DFT results

Task: estimate the rSCAN result for HfFeAl₅ (space group P4/mmm).
Answer: calculated E_gap 0.00 eV

Task: estimate the LDA result for Bi₂SSe₂ (space group C2/m) (at a pressure of 0.5 GPa).
Answer: calculated E_gap 0.79 eV

Task: estimate the GGA-PBEsol result for MgZr6Al (space group Cmmm) (P4/mmm order).
Answer: calculated E_gap 0.00 eV

Task: estimate the HSE06+D3(BJ) result for Cu₂Bi₂ZrO₄Se₂ (space group I4/mmm).
Answer: calculated E_gap 1.21 eV

Q: What does LDA+SOC give for WRu (space group P4/nmm)?
A: The calculated E_gap is 0.00 eV.
In experiments on WRu (phase not stated), the band gap is 0 eV (a metal, no gap).

Q: What does HSE06+D3(BJ) give for C14H14Cl2N2OZn (space group P-1) (at 1 GPa) (remark: doubtful: the cell isn't fully relaxed)?
A: The calculated E_gap is 2.68 eV.

Task: estimate the r2SCAN+rVV10 result for YbMn₂Ge₂ (space group I4/mmm) (+1.6% isotropic strain within the (001) plane) (remark: not the ground state; 4f levels left out).
Answer: calculated E_gap 0.00 eV

Q: What does HSE give for NaPuCO₅ (space group P6₃/mmc) (+2.4% isotropic strain within the (112̄0) plane)?
A: The calculated E_gap is 4.37 eV.

Q: What does r2SCAN+D3(BJ) give for rutile MgF2 (space group P42/mnm) (-2% biaxial strain in the (001) plane)?
A: The calculated E_gap is 8.32 eV.
In experiments on unstrained MgF2 (P42/mnm), the optical gap is 11.8 eV (single crystal).

Task: estimate the r2SCAN+D3(BJ) result for Hf₂Sn₃S₂Se₈ (space group P3m1) (+4.5% isotropic strain within the (0001) plane).
Answer: calculated E_gap 0.74 eV

Task: estimate the WC result for CoCuAl2 (space group I4/mmm) (+2% uniaxial strain along [110], other dimensions held).
Answer: calculated E_gap 0.00 eV

Q: What does HSE give for Al2NbVO8 (space group Pmma)?
A: The calculated E_gap is 4.64 eV.

Q: What does HSE give for Ga₂Al₄N₃P₃ (space group Cm)?
A: The calculated E_gap is 1.07 eV.

Task: estimate the HSE result for hexagonal YSi₂ (uniaxial strain ∥ [0001]: +2%, transverse dimensions constant).
Answer: calculated E_gap 0.00 eV
Experimentally, unstrained YSi2 (phase not stated) has a band gap of 0 eV (metallic, no gap).

Task: estimate the HSE06+D3 result for C₆H₃I₂NO₃ (space group P1̄).
Answer: calculated E_gap 2.79 eV

Q: What does PBEsol+DMFT give for Pd3Al2Sn3 (space group R-3m)?
A: The calculated E_gap is 0.00 eV.

Task: estimate the rev-vdW-DF2 result for HfZr₃S₄Se₄ (space group P3m1).
Answer: calculated E_gap 0.45 eV

Task: estimate the RS-DDH result for InGaCl6 (space group C2) (on the lattice of InAlCl6).
Answer: calculated E_gap 6.33 eV

Task: estimate the GW (G₀W₀@r2SCAN) result for InSiO₃ (space group P3̄1m) (-2% [11̄00] uniaxial strain).
Answer: calculated E_gap 4.23 eV

Q: What does GGA-PBEsol give for Pb2Sc2O5 (space group C2/m)?
A: The calculated E_gap is 2.05 eV.

Q: What does HSE06+D3(BJ) give for Au2ClF3 (space group C2) (+3.6% shear strain between [001] and [010])?
A: The calculated E_gap is 0.48 eV.

Task: estimate the HSE result for SrCaMgPAs (space group Cmc2₁) (ε_biax = +3.6% in the (100) plane, all other strains zero).
Answer: calculated E_gap 1.91 eV

Task: estimate the HSE03 result for CrMoN2 (space group P4/mmm) (at 9 GPa) (remark: doubtful).
Answer: calculated E_gap 0.00 eV

Task: estimate the HSE result for NbCuAl (space group Imma) (using the ZrCuAl cell parameters).
Answer: calculated E_gap 0.00 eV